Simulation summary

Q: What does TASK give for Si_C near the SiO2/4H-SiC heterointerface, model 3 with both polar faces (6.4 Å from the SiO2/4H-SiC(0001) interface (Si face, interface 1), on the SiC side, site bonded to 4 Si) (remark: one site in one model; the same calculation in HSE06 missed its lab check)?
A: The +1/0 CTL referenced to the 4H-SiC VBM is 0.14 eV.